| compound | system | theory | remark | result |
|---|---|---|---|---|
| perovskite-type SrTiO₃ in which zirconium replaces 2 of the titanium atoms in 8 formula units | one quasi-random cell, stress-free, space group Cc | r2SCAN+rVV10 | not checked against measurements | maximum oxygen offset with respect to its site in the ideal structure 0.48 Å |
| perovskite-type CaTiO₃ in which tin replaces 7 of the titanium atoms in 8 formula units | one quasirandom arrangement, vanishing stress tensor, sp. gr. P1̄ | r2SCAN+rVV10 | not checked against measurements | maximum oxygen offset with respect to its site in the ideal structure 0.64 Å |
| La/Sb co-substituted anatase TiO₂ with 1 La and 1 Sb on the Ti sublattice per 8 f.u. | lowest-energy config. found, stress σ = 0, s.g. P1 | r2SCAN+rVV10 | not checked against measurements | maximum oxygen offset with respect to its site in the ideal structure 0.76 Å |
| perovskite SrHfO₃:Ga,F (1 Ga_Hf + 1 F_O per 8 f.u.) | lowest-energy config. found, stress σ = 0, s.g. P1 | r2SCAN+rVV10 | not checked against measurements | maximum oxygen offset with respect to its site in the ideal structure 0.45 Å; maximum fluorine offset with respect to its site in the ideal structure 0.36 Å |